Compound  Space group  System  Method  Remark  Result
V2Pt3  I4/mmm  -  DFT-PBEsol  -  near-Fermi-level density of states (DOS, window half-width ≈ 0.4 eV) 0.807 states/eV per atom
Ti3MoAl2  P-3m1, #164  -  DFT-PBEsol  -  near-Fermi-level density of states (DOS, window half-width ≈ 0.4 eV) 0.584 states/eV per atom
Ba2Au3Si  Pmm2, #25  -  HISS  -  near-Fermi-level density of states (DOS, window half-width ≈ 0.4 eV) 0.431 states/eV per atom
RuSn2  I4/mcm  -  DFT (LDA)  -  near-Fermi-level density of states (DOS, window half-width ≈ 0.4 eV) 0.675 states/eV per atom
Ra2CaPtO6  Fm-3m, #225  chlorine-on-oxygen substitution, 1 of 24 replaced  mBEEF  -  near-Fermi-level density of states (DOS, window half-width ≈ 0.4 eV) 0.657 states/eV per atom
Pt4SSe4Te3  P1, #1  iron-on-platinum substitution (next to 1 S, 1 Se and 4 Te), 1 of 8 replaced  DFT (LDA)  -  near-Fermi-level density of states (DOS, window half-width ≈ 0.4 eV) 0.410 states/eV per atom; DOS spin polarization near E_F -17.19 %; M_tot per cell 1.234 μ_B; maximum site-projected spin moment 1.347 μ_B
A15 V3Au  Pm-3n  Fe substituting for V, 1 in 24  DFT (LDA)  -  near-Fermi-level density of states (DOS, window half-width ≈ 0.4 eV) 1.377 states/eV per atom; DOS spin polarization near E_F -2.15 %; maximum site-projected spin moment 1.220 μ_B
SrPtAuIn  R3m  neutral Pt vacancy, 32-atom cell  DFT-PBEsol  -  near-Fermi-level density of states (DOS, window half-width ≈ 0.4 eV) 0.420 states/eV per atom
CaNi2In2  I4/mmm, #139  neutral calcium on the nickel site, 25 atoms/cell  HSEsol  -  near-Fermi-level density of states (DOS, window half-width ≈ 0.4 eV) 0.460 states/eV per atom
Ta8Nb4Si4C15P  P3m1, #156  -  DFT-PBEsol  -  near-Fermi-level density of states (DOS, window half-width ≈ 0.4 eV) 0.389 states/eV per atom
MgB  R-3m, #166  neutral interstitial boron, 52 atoms/cell  DFT-r2SCAN  -  near-Fermi-level density of states (DOS, window half-width ≈ 0.4 eV) 0.213 states/eV per atom
Nb3Mn2Ru  P4/mmm, #123  hafnium-on-niobium substitution (next to 8 Mn and 6 Nb), 1 of 12 replaced  DFT-PBEsol  -  near-Fermi-level density of states (DOS, window half-width ≈ 0.4 eV) 0.764 states/eV per atom
CeNi9Si2  I41/amd  neutral Ni-on-Si antisite, 24-atom cell  DFT-r2SCAN  -  near-Fermi-level density of states (DOS, window half-width ≈ 0.4 eV) 1.315 states/eV per atom
TaMnIrRh  I-4m2, #119  neutral manganese on the rhodium site, 32 atoms/cell  DFT-HSE06  -  near-Fermi-level density of states (DOS, window half-width ≈ 0.4 eV) 0.396 states/eV per atom; DOS spin polarization near E_F -2.13 %; M_tot per cell 3.568 μ_B; maximum site-projected spin moment 4.194 μ_B
La2Ni2GeSi  P4mm, #99  arsenic-on-silicon substitution, 1 of 4 replaced  DFT (LDA)  -  near-Fermi-level density of states (DOS, window half-width ≈ 0.4 eV) 0.802 states/eV per atom
VW3Se8  Pmm2, #25  neutral tungsten-site vacancy (site 3 of 3), 24 atoms/cell  rev-vdW-DF2  -  near-Fermi-level density of states (DOS, window half-width ≈ 0.4 eV) 0.642 states/eV per atom; maximum site-projected spin moment 0.011 μ_B
Au10ZnAgSb2  I4/mmm  -  DFT (LDA)  -  near-Fermi-level density of states (DOS, window half-width ≈ 0.4 eV) 0.387 states/eV per atom
Mn23C6  Fm-3m, #225  -  vdW-DF-cx  doubtful  near-Fermi-level density of states (DOS, window half-width ≈ 0.4 eV) 1.141 states/eV per atom; DOS spin polarization near E_F 6.68 %; maximum site-projected spin moment 1.758 μ_B
Cs2Lu2Bi2S  I4/mmm  -  DFT-r2SCAN  -  near-Fermi-level density of states (DOS, window half-width ≈ 0.4 eV) 0.249 states/eV per atom
NbRu3Al2  P4/mmm, #123  neutral niobium-site vacancy, 24 atoms/cell  DFT-PBEsol  doubtful  near-Fermi-level density of states (DOS, window half-width ≈ 0.4 eV) 0.735 states/eV per atom
dizirconium silicide (Zr2Si)  I4/mcm, #140  -  HSE03  -  near-Fermi-level density of states (DOS, window half-width ≈ 0.4 eV) 0.441 states/eV per atom
Co3NiAl4  P4/mmm, #123  -  MS1  -  near-Fermi-level density of states (DOS, window half-width ≈ 0.4 eV) 0.337 states/eV per atom; DOS spin polarization near E_F 23.04 %; maximum site-projected spin moment 0.554 μ_B
TaMo3SeS5Te2  Cm  -  rVV10  -  near-Fermi-level density of states (DOS, window half-width ≈ 0.4 eV) 0.358 states/eV per atom; enthalpy of mixing ΔH_mix from the Cm end members TaMo3Se6Te2 and TaMo3S6Te2 -7.713 meV atom⁻¹
Zr5Se8  R-3m  -  DFT-PBEsol  -  near-Fermi-level density of states (DOS, window half-width ≈ 0.4 eV) 0.416 states/eV per atom
La5Pb2O12  C2/m, #12  -  DFT-HSE06  -  near-Fermi-level density of states (DOS, window half-width ≈ 0.4 eV) 0.676 states/eV per atom
delafossite PdCoO2  R-3m  -  N12  -  near-Fermi-level density of states (DOS, window half-width ≈ 0.4 eV) 0.263 states/eV per atom
CrB-type nickel monoboride  -  tin-on-nickel substitution, 1 of 12 replaced  HISS  -  near-Fermi-level density of states (DOS, window half-width ≈ 0.4 eV) 0.221 states/eV per atom
InBi  P4/nmm  As substituting for Bi, 1 in 16  HSEsol  -  near-Fermi-level density of states (DOS, window half-width ≈ 0.4 eV) 0.239 states/eV per atom
Nb4O5  P4_2/nmc, #137  tungsten-on-niobium substitution, 1 of 16 replaced  HISS  -  near-Fermi-level density of states (DOS, window half-width ≈ 0.4 eV) 0.117 states/eV per atom
ScZrZn2  Fm-3m, #225  neutral zinc on the scandium site, 32 atoms/cell  r2SCAN+SOC  -  near-Fermi-level density of states (DOS, window half-width ≈ 0.4 eV) 0.707 states/eV per atom
CmPd3  Pm-3m, #221  neutral palladium-on-Cm substitution, 32 atoms/cell  DFT-r2SCAN  doubtful  near-Fermi-level density of states (DOS, window half-width ≈ 0.4 eV) 0.587 states/eV per atom
Hf2NbCr2C5  R3m, #160  -  DFT-PBEsol  -  near-Fermi-level density of states (DOS, window half-width ≈ 0.4 eV) 0.440 states/eV per atom; DOS spin polarization near E_F 25.58 %; maximum site-projected spin moment 1.228 μ_B